Calculated properties

clean α-MoO3(010) surface with an adsorbed W_5 cluster, lowest form found, unreacted with the surface
functional: PBEsol
remark: the same calculation in r2SCAN+rVV10 missed its lab check; may include a change of the surface itself; an atom lies within the surface; includes a change of depth between the clusters; a much lower form may have been missed; rests on an intact structure that is metastable against reacting with the surface
fragmentation energy, N → 3 + 2 atoms, both fragments adsorbed: -0.50 eV